Calculated properties

Within r2SCAN on HSE06 geometries, vanadium on the Ge site in rutile germania (charge -1, spin 1, about D2h symmetry, nucleus: V with 6 O at 1.97 Å, part of the defect and with the most spin) (remark: not checked against measurements) is found to have a ⁵¹V quadrupolar coupling constant of 9.45 MHz.
Within DD-PBE0 on HSE06 geometries, a defect pair of vanadium on the Si site and Cl on the C site in 4H-silicon carbide (P6$_{3}$mc) (4H polytype, charge +2, spin 1, on the quasi-cubic site of C and the quasi-cubic site of Si, about C3v symmetry, nucleus: V with 4 C at 1.98 to 2.41 Å and 1 Cl at 2.35 Å, part of the defect and with the most spin) (remark: not checked against measurements) is found to have a ⁵¹V quadrupolar coupling constant of -4.68 MHz.
Within HSE06, vanadium (V, which isn't a vacancy) on Hf's site in monoclinic HfO2 (P21/c) (charge +2, spin 1/2, about C1 symmetry, nucleus: V with 6 O at 1.73 to 2.25 Å, part of the defect, 2.85 Å from the atom with the most spin) (remark: not checked against measurements; a lower, rearranged state exists) is found to have a ⁵¹V quadrupolar coupling constant of -3.09 MHz and a nuclear quadrupole coupling asymmetry η of 0.63.